With r2SCAN meta-GGA, we obtain for an extra Ir atom in amorphous GeSe (charge -1, mean over cells' lowest sites) (remark: this method missed its lab check; a learned potential made the glass) a minimum interatomic distance to Ir of 2.39 angstrom.